Cd3 Mg3 S1 Se1 Te4 (No. 8) (1/1 superlattice) was studied in HSE, where its mean separation ⟨d⟩ between sulfur and its 4 closest neighbors equals 2.559 angstrom and its mean separation ⟨d⟩ between selenium and its 4 closest neighbors equals 2.626 angstrom.
Within r²SCAN, Pd2Pb2SeS (P21) (4 + 4 superlattice) is found to have a mean separation ⟨d⟩ between sulfur and its 4 closest neighbors of 2.548 angstrom and a mean separation ⟨d⟩ between selenium and its 4 closest neighbors of 2.628 angstrom.